Relaxed structures from a DFT study of the reaction O-H* + Mg(EtCp)2 → O-Mg(EtCp)* + EtCpH (first ligand exchange) on hydroxylated α-Al2O3(0001), with 15.3 bridging OH per nm²

They can include metastable forms, forms that only their symmetry keeps from distorting, and reference structures, such as a clean host or a free molecule. Many lattices were held, and may come from another functional. Learned potentials proposed many of the starting structures, and made any amorphous part.

A free molecule (14 C, 18 H and 1 Mg atoms), relaxed in r2SCAN+rVV10:
33
pbc="F F F"
Mg -0.705 1.051 -0.102
C -1.652 -0.93 0.648
C -0.566 -0.622 1.511
C 0.633 -1.482 1.775
C 0.393 -2.463 2.924
C -0.877 0.605 2.157
C -2.147 1.048 1.696
C -2.626 0.098 0.76
H -1.726 -1.81 0.02
H 1.496 -0.849 2.011
H 0.898 -2.041 0.869
H 1.28 -3.074 3.115
H 0.146 -1.926 3.843
H -0.441 -3.132 2.696
H -0.253 1.107 2.885
H -2.658 1.949 2.009
H -3.568 0.148 0.229
C 1.243 2.071 -0.823
C 0.983 0.989 -1.707
C 1.892 -0.181 -1.947
C 1.169 -1.461 -2.354
C -0.25 1.268 -2.358
C -0.739 2.517 -1.885
C 0.187 3.015 -0.936
H 2.113 2.162 -0.185
H 2.618 0.083 -2.729
H 2.484 -0.362 -1.042
H 0.632 -1.331 -3.296
H 0.438 -1.759 -1.596
H 1.876 -2.284 -2.488
H -0.731 0.647 -3.103
H -1.653 3.001 -2.202
H 0.109 3.949 -0.396

A slab (49 Al, 14 C, 39 H, 1 Mg and 84 O atoms), relaxed in r2SCAN+rVV10 with the first 35 atoms held:
187
Lattice="12.5758 0 0 -6.2879 10.891 0 0 0 27.5" pbc="T T F"
Al 0.001 0 6
Al 8.085 1.556 6
Al 3.594 3.112 6
Al -0.897 4.668 6
Al 7.187 6.224 6
Al 2.696 7.78 6
Al -1.796 9.335 6
O 11.002 0.59 6.137
O 1.299 1.069 6.137
O 3.871 1.453 6.137
O 6.511 2.146 6.137
O 9.383 2.625 6.137
O -0.621 3.009 6.137
O 2.019 3.702 6.137
O 4.892 4.181 6.137
O 7.464 4.565 6.137
O -2.472 5.258 6.137
O 0.401 5.737 6.137
O 2.972 6.121 6.137
O 5.612 6.814 6.137
O -4.091 7.293 6.137
O -1.519 7.677 6.137
O 1.121 8.369 6.137
O 3.994 8.848 6.137
O 6.565 9.233 6.137
O -3.37 9.925 6.137
O -0.498 10.404 6.137
O 2.074 10.789 6.137
Al 5.391 1.038 7.002
Al 0.899 2.594 7.002
Al 8.984 4.149 7.002
Al 4.492 5.705 7.002
Al 0.001 7.261 7.002
Al -4.491 8.817 7.002
Al 3.594 10.373 7.002
Al 2.696 0.521 7.279
Al 10.78 2.075 7.279
Al 6.288 3.63 7.28
Al 1.798 5.186 7.28
Al -2.695 6.741 7.278
Al 5.39 8.299 7.279
Al 0.9 9.855 7.279
O 4.278 0.066 8.281
O 6.788 0.556 8.279
O 9.6 0.932 8.276
O -0.215 1.626 8.28
O 2.296 2.117 8.276
O 5.107 2.485 8.277
O 7.868 3.176 8.279
O 10.38 3.669 8.276
O 0.614 4.047 8.279
O 3.377 4.734 8.278
O 5.888 5.226 8.274
O 8.698 5.598 8.276
O -1.115 6.291 8.278
O 1.396 6.783 8.276
O 4.209 7.155 8.274
O 6.97 7.847 8.277
O -3.094 8.337 8.276
O -0.285 8.71 8.278
O 2.481 9.402 8.278
O 4.994 9.897 8.276
O -4.772 10.268 8.276
Al -0.9 4.668 9.149
Al 7.184 6.221 9.148
Al 2.697 7.777 9.147
Al -1.798 9.333 9.146
Al 0.006 0.005 9.151
Al 8.087 1.553 9.151
Al 3.594 3.111 9.152
Al 5.387 1.036 9.61
Al 0.898 2.6 9.612
Al 8.974 4.145 9.607
Al 4.489 5.703 9.607
Al -0.002 7.263 9.601
Al -4.494 8.821 9.603
Al 3.601 10.375 9.606
O 8.366 0.122 10.456
O 11.191 0.483 10.465
O 1.116 0.967 10.462
O 3.868 1.676 10.46
O 6.695 2.026 10.467
O 9.195 2.517 10.464
O -0.619 3.241 10.469
O 2.196 3.596 10.47
O 4.708 4.07 10.455
O 7.454 4.785 10.458
O -2.294 5.142 10.458
O 0.203 5.644 10.47
O 2.974 6.348 10.455
O 5.797 6.701 10.46
O 8.287 7.185 10.453
O -1.525 7.892 10.468
O 1.308 8.262 10.458
O 3.821 8.742 10.456
O 6.57 9.464 10.457
O -3.182 9.814 10.458
O -0.679 10.287 10.47
Al 2.702 0.52 11.391
Al 10.78 2.079 11.391
Al 6.284 3.622 11.388
Al 1.793 5.205 11.41
Al -2.734 6.727 11.368
Al 5.411 8.307 11.385
Al 0.919 9.849 11.367
Al -0.015 0.028 11.72
Al 8.061 1.569 11.722
Al 3.569 3.142 11.716
Al -0.921 4.694 11.714
Al 7.142 6.236 11.719
Al 2.728 7.788 11.71
Al -1.818 9.347 11.707
O 4.257 7.319 12.547
O 6.936 0.414 12.597
O 9.604 1.1 12.567
O -0.419 1.55 12.62
O 2.451 2.002 12.609
O 5.106 2.653 12.565
O 7.656 3.087 12.623
O -2.044 3.562 12.607
H 8.412 3.701 12.648
O 0.607 4.275 12.606
O 3.167 4.663 12.593
O 6.033 5.1 12.613
O 8.679 5.757 12.554
O -1.392 6.201 12.63
O 1.62 6.688 12.634
H -0.798 6.962 12.63
O 6.776 7.771 12.615
O -2.963 8.227 12.583
H 7.543 8.371 12.632
O -0.27 8.815 12.586
O 2.289 9.316 12.598
O 5.148 9.785 12.6
H 3.034 9.943 12.636
O -4.762 10.444 12.565
O -2.207 10.862 12.622
H 4.828 0.596 12.652
H 0.334 2.167 12.654
H 3.899 5.3 12.657
H 0.821 7.225 12.697
H 7.3 0.149 13.446
H 2.843 1.737 13.447
H -1.645 3.291 13.44
H 0.768 4.713 13.448
H 6.443 4.807 13.433
H 5.527 9.49 13.432
H 9.77 1.352 13.476
H 5.251 2.919 13.475
H 8.872 5.989 13.463
H 4.38 7.507 13.477
H -2.665 7.995 13.466
H -0.168 9.131 13.491
H -4.597 10.699 13.473
H 2.125 3.861 14.695
H -0.519 6.904 14.683
H 1.666 8.52 14.655
H 0.153 2.518 15.023
H 4.27 5.328 15.228
H -0.657 4.031 15.441
C -0.039 7.359 15.542
C 1.103 8.213 15.531
C 2.4 4.205 15.684
C -0.385 3.038 15.82
H -3.039 7.27 15.877
H -1.308 2.484 16.014
C 3.557 4.981 15.967
Mg 1.708 6.258 16.546
C 1.717 3.952 16.905
H -1.694 5.419 16.893
C -0.45 7.17 16.89
C 1.403 8.539 16.879
C -2.964 7.151 16.963
C 0.458 3.153 17.086
H 2.216 9.171 17.215
C -1.671 6.422 17.336
H 8.73 6.6 17.303
H 0.714 2.143 17.434
C 3.598 5.21 17.365
H -2.99 8.15 17.404
C 0.45 7.895 17.711
H -0.139 3.596 17.892
C 2.46 4.582 17.942
H 4.358 5.765 17.901
H -1.632 6.279 18.422
H 0.403 7.954 18.792
H 2.202 4.574 18.994

A slab (49 Al, 14 C, 39 H, 1 Mg and 84 O atoms), relaxed in r2SCAN+rVV10 with the first 35 atoms held:
187
Lattice="12.5758 0 0 -6.2879 10.891 0 0 0 27.5" pbc="T T F"
Al 0.001 0 6
Al 8.085 1.556 6
Al 3.594 3.112 6
Al -0.897 4.668 6
Al 7.187 6.224 6
Al 2.696 7.78 6
Al -1.796 9.335 6
O 11.002 0.59 6.137
O 1.299 1.069 6.137
O 3.871 1.453 6.137
O 6.511 2.146 6.137
O 9.383 2.625 6.137
O -0.621 3.009 6.137
O 2.019 3.702 6.137
O 4.892 4.181 6.137
O 7.464 4.565 6.137
O -2.472 5.258 6.137
O 0.401 5.737 6.137
O 2.972 6.121 6.137
O 5.612 6.814 6.137
O -4.091 7.293 6.137
O -1.519 7.677 6.137
O 1.121 8.369 6.137
O 3.994 8.848 6.137
O 6.565 9.233 6.137
O -3.37 9.925 6.137
O -0.498 10.404 6.137
O 2.074 10.789 6.137
Al 5.391 1.038 7.002
Al 0.899 2.594 7.002
Al 8.984 4.149 7.002
Al 4.492 5.705 7.002
Al 0.001 7.261 7.002
Al -4.491 8.817 7.002
Al 3.594 10.373 7.002
Al 2.696 0.52 7.277
Al 10.78 2.075 7.279
Al 6.289 3.631 7.28
Al 1.797 5.187 7.279
Al -2.695 6.741 7.278
Al 5.391 8.299 7.28
Al 0.9 9.857 7.279
O 4.278 0.066 8.277
O 6.789 0.559 8.277
O 9.6 0.932 8.277
O -0.214 1.625 8.281
O 2.297 2.115 8.272
O 5.107 2.487 8.275
O 7.869 3.178 8.281
O 10.38 3.669 8.275
O 0.613 4.049 8.281
O 3.375 4.739 8.284
O 5.888 5.228 8.274
O 8.699 5.599 8.277
O -1.111 6.289 8.282
O 1.399 6.784 8.283
O 4.205 7.153 8.284
O 6.97 7.847 8.278
O -3.092 8.337 8.274
O -0.28 8.709 8.28
O 2.479 9.402 8.284
O 4.993 9.896 8.277
O -4.773 10.268 8.275
Al 3.595 3.108 9.146
Al 7.186 6.221 9.15
Al -1.796 9.335 9.144
Al 0.006 0.002 9.153
Al 8.088 1.556 9.154
Al -0.904 4.664 9.151
Al 2.695 7.783 9.154
Al 5.391 1.038 9.608
Al 0.895 2.593 9.606
Al 8.977 4.146 9.609
Al 4.488 5.705 9.61
Al -0.002 7.266 9.603
Al -4.491 8.82 9.603
Al 3.601 10.379 9.608
O 8.365 0.128 10.455
O 11.193 0.483 10.467
O 1.118 0.966 10.464
O 3.872 1.677 10.458
O 6.697 2.032 10.465
O 9.199 2.52 10.468
O -0.619 3.243 10.463
O 2.203 3.585 10.451
O 4.71 4.072 10.452
O 7.458 4.788 10.46
O -2.288 5.143 10.457
O 0.22 5.654 10.489
O 2.958 6.356 10.486
O 5.797 6.702 10.461
O 8.289 7.186 10.454
O -1.527 7.89 10.46
O 1.309 8.25 10.486
O 3.826 8.74 10.455
O 6.573 9.463 10.457
O -3.181 9.815 10.452
O -0.678 10.289 10.456
Al 2.705 0.518 11.388
Al 10.784 2.078 11.398
Al 6.288 3.626 11.39
Al 1.802 5.174 11.374
Al -2.73 6.729 11.376
Al 5.42 8.308 11.385
Al 0.915 9.866 11.375
Al -0.01 0.027 11.724
Al 8.063 1.576 11.728
Al 3.577 3.136 11.709
Al -0.919 4.689 11.723
Al 7.149 6.238 11.721
Al 2.741 7.814 11.726
Al -1.816 9.347 11.699
O 3.162 4.685 12.548
O 6.922 0.434 12.584
H 4.838 0.589 12.641
O 9.607 1.104 12.569
O -0.416 1.548 12.621
O 2.457 2.008 12.61
H 0.345 2.154 12.647
O 5.106 2.667 12.569
O 7.657 3.096 12.624
O -2.037 3.561 12.608
O 0.637 4.277 12.556
O 6.032 5.108 12.61
H 3.909 5.305 12.608
O 8.683 5.763 12.562
O -1.386 6.195 12.618
H -0.772 6.937 12.598
O 4.261 7.322 12.551
O 6.776 7.77 12.616
O -2.949 8.228 12.58
H 7.54 8.373 12.64
O -0.257 8.837 12.553
O 2.31 9.351 12.575
O 5.15 9.785 12.594
H 3.042 9.993 12.617
O -4.756 10.444 12.562
O -2.204 10.864 12.609
H 8.409 3.714 12.652
H 0.826 7.38 12.707
O 1.604 6.792 12.817
H 2.858 1.715 13.435
H 6.435 4.819 13.435
H 5.5 9.507 13.445
H 7.191 0.189 13.475
H 9.769 1.348 13.482
H 5.26 2.916 13.482
H -1.673 3.309 13.463
H 0.875 4.398 13.479
H 8.866 6.012 13.47
H 4.462 7.455 13.479
H -2.66 8.028 13.476
H -0.208 9.115 13.484
H -4.579 10.667 13.478
H -0.742 7.315 14.481
H 1.436 9.081 14.528
H 2.307 3.694 14.785
H 4.415 5.352 14.772
Mg 1.713 6.686 14.93
H -0.826 4.664 15.131
H -0.059 3.058 15.152
C -0.299 7.817 15.334
C 0.814 8.752 15.361
C 2.446 4.533 15.455
C 3.576 5.402 15.455
H -3.444 8.006 15.522
C -0.567 3.809 15.769
H -1.502 3.363 16.126
C 1.592 4.916 16.527
H -2.156 6.085 16.494
C 3.412 6.323 16.518
C -3.393 7.844 16.606
C -0.871 7.793 16.62
C 0.892 9.246 16.679
H 4.095 7.118 16.79
C 0.309 4.257 16.938
H 8.275 7.311 16.91
C -2.127 7.066 16.986
H 1.645 9.934 17.044
H -3.397 8.83 17.078
C 2.191 6.024 17.17
C -0.136 8.67 17.436
H 0.532 3.384 17.566
H -0.252 4.953 17.569
H 1.749 6.586 17.983
H -2.142 6.871 18.065
H -0.326 8.851 18.488

A slab (49 Al, 14 C, 39 H, 1 Mg and 84 O atoms), relaxed in r2SCAN+rVV10 with the first 35 atoms held:
187
Lattice="12.5758 0 0 -6.2879 10.891 0 0 0 27.5" pbc="T T F"
Al 0.001 0 6
Al 8.085 1.556 6
Al 3.594 3.112 6
Al -0.897 4.668 6
Al 7.187 6.224 6
Al 2.696 7.78 6
Al -1.796 9.335 6
O 11.002 0.59 6.137
O 1.299 1.069 6.137
O 3.871 1.453 6.137
O 6.511 2.146 6.137
O 9.383 2.625 6.137
O -0.621 3.009 6.137
O 2.019 3.702 6.137
O 4.892 4.181 6.137
O 7.464 4.565 6.137
O -2.472 5.258 6.137
O 0.401 5.737 6.137
O 2.972 6.121 6.137
O 5.612 6.814 6.137
O -4.091 7.293 6.137
O -1.519 7.677 6.137
O 1.121 8.369 6.137
O 3.994 8.848 6.137
O 6.565 9.233 6.137
O -3.37 9.925 6.137
O -0.498 10.404 6.137
O 2.074 10.789 6.137
Al 5.391 1.038 7.002
Al 0.899 2.594 7.002
Al 8.984 4.149 7.002
Al 4.492 5.705 7.002
Al 0.001 7.261 7.002
Al -4.491 8.817 7.002
Al 3.594 10.373 7.002
Al 2.696 0.516 7.279
Al 10.778 2.073 7.28
Al 6.292 3.63 7.281
Al 1.796 5.189 7.274
Al -2.695 6.744 7.28
Al 5.392 8.298 7.279
Al 0.897 9.857 7.28
O 4.274 0.071 8.281
O 6.786 0.561 8.278
O 9.599 0.932 8.28
O -0.215 1.619 8.282
O 2.293 2.117 8.279
O 5.106 2.488 8.277
O 7.871 3.177 8.282
O 10.385 3.666 8.28
O 0.613 4.042 8.279
O 3.374 4.735 8.276
O 5.892 5.225 8.276
O 8.705 5.595 8.28
O -1.113 6.29 8.274
O 1.398 6.783 8.276
O 4.209 7.155 8.272
O 6.975 7.843 8.277
O -3.094 8.34 8.273
O -0.284 8.714 8.275
O 2.48 9.405 8.276
O 4.991 9.892 8.275
O -4.775 10.268 8.277
Al 3.599 3.112 9.136
Al -0.904 4.67 9.143
Al 2.696 7.788 9.142
Al 6.289 10.879 9.149
Al 8.083 1.554 9.161
Al 7.197 6.22 9.156
Al -1.799 9.337 9.159
Al 5.386 1.038 9.618
Al 0.892 2.578 9.596
Al 8.982 4.146 9.62
Al 4.509 5.71 9.594
Al -0.012 7.283 9.602
Al -4.484 8.806 9.612
Al 3.586 10.375 9.61
O 0.21 5.63 10.447
O 2.983 6.359 10.442
O 5.808 6.701 10.448
O -1.53 7.896 10.445
O 8.357 0.127 10.462
O 11.189 0.467 10.465
O 1.107 0.959 10.474
O 3.846 1.688 10.462
O 6.689 2.041 10.47
O 9.204 2.517 10.472
O -0.601 3.217 10.484
O 2.188 3.605 10.462
O 4.688 4.081 10.455
O 7.462 4.783 10.469
O -2.272 5.133 10.471
O 8.31 7.176 10.467
O 1.313 8.264 10.457
O 3.815 8.739 10.456
O 6.565 9.443 10.457
O -3.186 9.812 10.46
O -0.69 10.299 10.463
Al 1.803 5.234 11.263
Al 2.692 0.509 11.384
Al 10.783 2.049 11.4
Al 6.282 3.625 11.421
Al -2.672 6.74 11.41
Al 5.399 8.267 11.386
Al 0.896 9.871 11.41
Al 8.062 1.586 11.736
Al 3.578 3.146 11.692
Al -0.897 4.65 11.712
Al 7.184 6.225 11.725
Al 2.692 7.832 11.714
Al -1.81 9.35 11.734
Al 6.254 10.854 11.714
O 4.204 7.291 12.548
O -0.255 8.894 12.531
O 4.041 0.008 12.608
O 6.919 0.463 12.589
O 9.603 1.093 12.567
O 2.364 2.092 12.608
O 5.072 2.683 12.568
O 7.651 3.101 12.632
H 1.078 3.397 12.622
O -1.985 3.519 12.619
O 3.141 4.713 12.606
O 6.003 5.127 12.552
H 3.928 5.299 12.627
O 8.72 5.764 12.59
O -1.235 6.194 12.556
O 1.544 6.679 12.599
H 0.632 7.046 12.593
O 6.769 7.745 12.622
O -2.923 8.211 12.606
H 7.531 8.351 12.647
O 2.279 9.332 12.615
O 5.13 9.73 12.592
O -4.763 10.448 12.556
H 4.795 0.621 12.669
O -0.457 1.446 12.662
H 8.372 3.751 12.688
O 0.69 4.293 12.655
H 3.024 9.957 12.658
H 0.391 1.882 12.802
H 5.48 9.471 13.449
H 7.189 0.179 13.466
H 9.765 1.323 13.484
H 2.712 1.929 13.499
H 5.121 2.964 13.493
H -1.618 3.243 13.465
H 6.11 4.931 13.488
H 8.82 6.056 13.501
H -1.392 6.198 13.52
H 4.374 7.477 13.473
H -2.593 8.014 13.5
H -0.17 8.827 13.494
H -4.538 10.581 13.477
Mg 1.749 5.324 14.1
H 9.876 4.351 14.813
H 0.129 2.926 15.001
H 1.087 1.454 15.165
H 5.914 3.707 15.155
C 4.874 3.93 15.385
H 8.102 5.97 15.524
C -1.94 7.423 15.471
H -2.944 7.836 15.529
C -0.741 8.182 15.472
H -0.68 9.265 15.486
H 4.006 1.885 15.606
C 3.866 2.963 15.625
C 4.335 5.197 15.615
C -0.193 5.971 15.632
C -1.613 6.058 15.576
H 4.873 6.139 15.577
C 0.335 7.293 15.594
C 0.563 2.231 15.73
H 1.375 7.587 15.701
C -2.571 4.91 15.752
C 2.697 3.62 16.04
C 2.974 5.032 16.008
H 0.319 5.086 15.998
C 8.619 5.32 16.242
H -0.265 1.751 16.262
H 7.982 4.446 16.399
H -2.138 4.196 16.464
H 2.405 5.77 16.569
C 1.513 2.951 16.687
H 8.681 5.873 17.183
H 0.95 3.686 17.273
H 1.884 2.222 17.418

A slab (49 Al, 14 C, 39 H, 1 Mg and 84 O atoms), relaxed in r2SCAN+rVV10 with the first 35 atoms held:
187
Lattice="12.5758 0 0 -6.2879 10.891 0 0 0 27.5" pbc="T T F"
Al 0.001 0 6
Al 8.085 1.556 6
Al 3.594 3.112 6
Al -0.897 4.668 6
Al 7.187 6.224 6
Al 2.696 7.78 6
Al -1.796 9.335 6
O 11.002 0.59 6.137
O 1.299 1.069 6.137
O 3.871 1.453 6.137
O 6.511 2.146 6.137
O 9.383 2.625 6.137
O -0.621 3.009 6.137
O 2.019 3.702 6.137
O 4.892 4.181 6.137
O 7.464 4.565 6.137
O -2.472 5.258 6.137
O 0.401 5.737 6.137
O 2.972 6.121 6.137
O 5.612 6.814 6.137
O -4.091 7.293 6.137
O -1.519 7.677 6.137
O 1.121 8.369 6.137
O 3.994 8.848 6.137
O 6.565 9.233 6.137
O -3.37 9.925 6.137
O -0.498 10.404 6.137
O 2.074 10.789 6.137
Al 5.391 1.038 7.002
Al 0.899 2.594 7.002
Al 8.984 4.149 7.002
Al 4.492 5.705 7.002
Al 0.001 7.261 7.002
Al -4.491 8.817 7.002
Al 3.594 10.373 7.002
Al 2.695 0.516 7.278
Al 10.779 2.073 7.281
Al 6.292 3.63 7.277
Al 1.796 5.192 7.278
Al -2.694 6.743 7.279
Al 5.389 8.298 7.279
Al 0.9 9.854 7.281
O 4.272 0.071 8.278
O 6.786 0.561 8.276
O 9.6 0.931 8.278
O -0.215 1.622 8.282
O 2.293 2.116 8.281
O 5.106 2.487 8.277
O 7.872 3.177 8.28
O 10.386 3.668 8.283
O 0.614 4.041 8.281
O 3.378 4.732 8.273
O 5.893 5.224 8.274
O 8.705 5.595 8.278
O -1.116 6.291 8.276
O 1.398 6.784 8.279
O 4.212 7.156 8.273
O 6.974 7.843 8.279
O -3.095 8.339 8.273
O -0.287 8.713 8.274
O 2.479 9.403 8.28
O 4.99 9.892 8.276
O -4.778 10.268 8.277
Al 3.595 3.116 9.132
Al 7.196 6.219 9.149
Al -1.798 9.335 9.148
Al 6.283 10.885 9.148
Al 8.089 1.552 9.153
Al -0.9 4.672 9.152
Al 2.7 7.786 9.174
Al 5.389 1.037 9.604
Al 0.894 2.593 9.602
Al 8.99 4.145 9.613
Al 4.501 5.711 9.591
Al -0.005 7.274 9.607
Al -4.495 8.807 9.606
Al 3.583 10.363 9.615
O 0.201 5.62 10.443
O 2.989 6.348 10.429
O -3.192 9.814 10.45
O 8.353 0.123 10.461
O 11.184 0.471 10.469
O 1.1 0.963 10.473
O 3.853 1.686 10.458
O 6.692 2.036 10.461
O 9.2 2.515 10.468
O -0.603 3.217 10.491
O 2.195 3.61 10.475
O 4.71 4.075 10.453
O 7.47 4.784 10.461
O -2.277 5.133 10.475
O 5.807 6.691 10.455
O 8.31 7.178 10.463
O -1.524 7.901 10.459
O 1.299 8.262 10.46
O 3.795 8.739 10.47
O 6.554 9.444 10.456
O -0.694 10.303 10.455
Al 1.796 5.278 11.318
Al 2.681 0.51 11.358
Al 10.781 2.061 11.398
Al 6.301 3.626 11.379
Al -2.668 6.734 11.404
Al 5.364 8.268 11.38
Al 0.893 9.847 11.395
Al 8.061 1.568 11.724
Al 3.591 3.132 11.677
Al -0.886 4.668 11.729
Al 7.181 6.238 11.711
Al -1.822 9.363 11.714
Al 6.241 10.855 11.714
Al 2.613 7.761 11.8
O 4.221 7.293 12.547
O -4.768 10.445 12.544
O 4.032 0.018 12.594
O 6.919 0.453 12.591
H 4.798 0.62 12.632
O 9.603 1.098 12.562
O 2.381 2.068 12.6
O 5.103 2.649 12.559
O 7.66 3.096 12.623
H 1.054 3.365 12.611
O -2.007 3.537 12.605
O 3.231 4.654 12.607
O 6.044 5.107 12.597
H 3.992 5.273 12.598
O 8.717 5.766 12.577
O -1.274 6.195 12.622
O 1.571 6.597 12.609
H -0.49 6.785 12.639
O 6.769 7.758 12.609
O -2.945 8.224 12.593
H 7.524 8.372 12.596
O -0.294 8.907 12.569
O 2.258 9.326 12.636
O 5.121 9.736 12.601
H 3.026 9.923 12.642
O -0.461 1.447 12.681
H 8.411 3.715 12.652
O 0.692 4.265 12.669
H 0.387 1.887 12.803
H 7.24 0.161 13.449
H 6.427 4.83 13.434
H 5.486 9.455 13.444
H 9.777 1.317 13.478
H 2.743 1.797 13.451
H 5.254 2.94 13.459
H -1.67 3.29 13.471
H 8.851 6.076 13.476
H 4.385 7.473 13.474
H -2.591 8.049 13.472
H -0.162 9.199 13.478
H -4.535 10.551 13.466
Mg 1.908 5.308 14.008
H -1.188 4.734 14.854
H 7.828 7.964 14.893
H -2.734 6.442 15.245
H -0.221 7.53 15.161
H 4.26 3.665 15.328
H 5.168 0.631 15.363
H -0.748 3.098 15.386
H -3.389 10.098 15.515
C -1.162 10.452 15.537
C 3.4 4.241 15.648
C -2.395 9.678 15.611
C -1.112 4.076 15.726
C -0.104 9.632 15.706
H 0.946 9.901 15.717
H 1.791 2.7 15.779
H 4.228 6.304 15.818
C -2.102 8.375 15.831
C 2.098 3.737 15.858
C 3.382 5.63 15.888
C 8.075 7.541 15.871
C -0.611 8.239 15.909
H 7.464 6.643 16.001
C -3.019 7.209 15.984
H -2.116 3.938 16.141
C 1.26 4.811 16.267
C 2.062 5.983 16.276
H 1.742 6.969 16.584
H 7.778 8.258 16.642
C -0.153 4.672 16.756
H -0.302 7.837 16.884
H -2.82 6.726 16.952
H -0.525 5.651 17.071
H -0.159 4.045 17.657

A slab (49 Al, 14 C, 39 H, 1 Mg and 84 O atoms), relaxed in r2SCAN+rVV10 with the first 35 atoms held:
187
Lattice="12.5758 0 0 -6.2879 10.891 0 0 0 27.5" pbc="T T F"
Al 0.001 0 6
Al 8.085 1.556 6
Al 3.594 3.112 6
Al -0.897 4.668 6
Al 7.187 6.224 6
Al 2.696 7.78 6
Al -1.796 9.335 6
O 11.002 0.59 6.137
O 1.299 1.069 6.137
O 3.871 1.453 6.137
O 6.511 2.146 6.137
O 9.383 2.625 6.137
O -0.621 3.009 6.137
O 2.019 3.702 6.137
O 4.892 4.181 6.137
O 7.464 4.565 6.137
O -2.472 5.258 6.137
O 0.401 5.737 6.137
O 2.972 6.121 6.137
O 5.612 6.814 6.137
O -4.091 7.293 6.137
O -1.519 7.677 6.137
O 1.121 8.369 6.137
O 3.994 8.848 6.137
O 6.565 9.233 6.137
O -3.37 9.925 6.137
O -0.498 10.404 6.137
O 2.074 10.789 6.137
Al 5.391 1.038 7.002
Al 0.899 2.594 7.002
Al 8.984 4.149 7.002
Al 4.492 5.705 7.002
Al 0.001 7.261 7.002
Al -4.491 8.817 7.002
Al 3.594 10.373 7.002
Al 2.695 0.517 7.279
Al 10.779 2.073 7.28
Al 6.291 3.631 7.279
Al 1.797 5.189 7.279
Al -2.695 6.743 7.279
Al 5.39 8.299 7.278
Al 0.899 9.855 7.278
O 4.274 0.071 8.279
O 6.786 0.562 8.273
O 9.599 0.933 8.274
O -0.215 1.628 8.283
O 2.296 2.124 8.285
O 5.105 2.487 8.281
O 7.871 3.178 8.277
O 10.386 3.668 8.28
O 0.619 4.044 8.29
O 3.373 4.73 8.284
O 5.887 5.222 8.278
O 8.702 5.597 8.276
O -1.109 6.288 8.284
O 1.396 6.778 8.277
O 4.208 7.152 8.273
O 6.972 7.844 8.275
O -3.093 8.336 8.269
O -0.284 8.71 8.271
O 2.48 9.403 8.272
O 4.991 9.895 8.271
O -4.776 10.27 8.274
Al 3.598 3.115 9.14
Al 2.697 7.782 9.145
Al -1.796 9.331 9.143
Al 8.088 1.553 9.151
Al -0.899 4.667 9.151
Al 7.189 6.221 9.152
Al 6.285 10.889 9.151
Al 5.392 1.036 9.605
Al 0.894 2.597 9.614
Al 8.98 4.147 9.609
Al 4.498 5.71 9.609
Al 0 7.264 9.609
Al -4.5 8.81 9.604
Al 3.592 10.372 9.609
O 2.971 6.336 10.446
O 1.311 8.261 10.444
O 3.812 8.737 10.448
O -3.185 9.805 10.441
O -0.685 10.296 10.446
O 8.356 0.125 10.45
O 11.188 0.477 10.458
O 1.115 0.975 10.461
O 3.846 1.68 10.465
O 6.694 2.038 10.458
O 9.2 2.518 10.462
O -0.607 3.238 10.495
O 2.18 3.592 10.532
O 4.697 4.07 10.467
O 7.464 4.788 10.459
O -2.283 5.143 10.461
O 0.219 5.621 10.486
O 5.807 6.7 10.454
O 8.302 7.182 10.456
O -1.521 7.897 10.455
O 6.561 9.455 10.45
Al 2.681 0.487 11.354
Al 10.774 2.063 11.398
Al 6.308 3.635 11.395
Al 1.811 5.231 11.374
Al -2.698 6.744 11.387
Al 5.394 8.288 11.403
Al 0.9 9.854 11.379
Al 12.552 0 11.721
Al 8.062 1.573 11.722
Al 3.613 3.101 11.694
Al -0.932 4.673 11.714
Al 7.167 6.246 11.722
Al 2.69 7.816 11.709
Al -1.817 9.36 11.709
O 5.136 2.655 12.549
O 4.22 7.309 12.521
O -0.28 8.887 12.547
O -4.753 10.485 12.532
O 4.066 0.018 12.561
O 6.918 0.449 12.584
H 4.836 0.612 12.594
O 9.599 1.097 12.557
O -0.453 1.517 12.617
O 7.664 3.096 12.621
O -2.051 3.556 12.603
O 6.027 5.116 12.587
O 8.712 5.77 12.56
O -1.309 6.216 12.609
O 1.565 6.681 12.565
H -0.592 6.878 12.589
O 6.775 7.767 12.616
O -2.947 8.233 12.588
H 7.528 8.384 12.65
O 2.271 9.334 12.591
O 5.138 9.765 12.593
H 3.022 9.951 12.639
H 0.33 2.072 12.719
H 8.421 3.707 12.661
O 3.157 4.606 12.661
O 2.473 2.093 12.763
O 0.582 4.33 12.818
H 3.88 5.253 12.786
H 0.419 5.088 13.409
H 5.476 9.481 13.448
H 7.231 0.187 13.455
H 9.779 1.272 13.483
H 2.876 1.54 13.469
H 5.333 2.774 13.479
H -1.708 3.284 13.459
H 6.336 4.87 13.463
H 8.871 6.006 13.475
H 1.805 6.621 13.512
H 4.299 7.367 13.48
H -2.618 7.996 13.459
H -0.107 9.109 13.464
H -4.642 10.691 13.478
Mg 2.067 3.657 14.146
H 10.9 0.107 14.773
H -0.192 7.474 14.766
H 1.358 9.514 14.845
H -2.996 10.261 15.208
H -1.07 2.5 15.278
H 3.331 8.363 15.279
H -5.67 10.056 15.293
C 2.603 0.174 15.438
C 3.037 7.331 15.44
C 1.184 0.077 15.458
C 3.913 6.236 15.592
H 4.997 6.281 15.579
C 1.711 6.874 15.569
C 0.458 7.703 15.624
C 0.722 9.205 15.683
H -0.212 9.779 15.667
C 10.811 0.527 15.78
C 0.649 1.328 15.771
C 2.955 1.486 15.755
C 3.143 5.086 15.831
C 1.763 5.475 15.793
H 9.775 0.847 15.935
H 3.963 1.847 15.935
C 1.74 2.231 15.945
C -0.794 1.686 15.969
H 3.537 4.137 16.18
H 0.92 4.907 16.178
H -0.126 7.41 16.506
H 4.726 10.614 16.493
H 1.671 3.102 16.588
H 1.256 9.47 16.6
H -0.932 2.111 16.973
